First-principles data

compound, case, functional, remark, polarization switching barrier [meV per 5-atom cell]
Al₂SeTe₂ quintuple layer of α-In₂Se₃ type (Te-Al-Se-Al-Te from the top), uniform polarization reversal at fixed lattice, r²SCAN, not checked against measurements, 86.97